DFT results

Task: estimate the optB88-vdW result for Ga2TeSe (P4mm).
Answer: c13 20.27 GPa, c33 45.80 GPa, c44 10.54 GPa, Poisson's ratio from the Hill-averaged bulk and shear moduli 0.314, polycrystalline P-wave velocity 3.293 km/s and speed of sound (shear waves, polycrystal) 1.716 km/s